Computed values

crystal	space group	case	method	longest Br–X distance (X = first-shell neighbor) [Å]	volume change [%]
C10H4Br4N2	Cc, monoclinic	under 4 GPa	r2SCAN+D3(BJ)	1.896	-17.20
C26H8Br2F14N2O4	P-1, triclinic	under 0.5 GPa	HSE06+D3	1.881	-3.514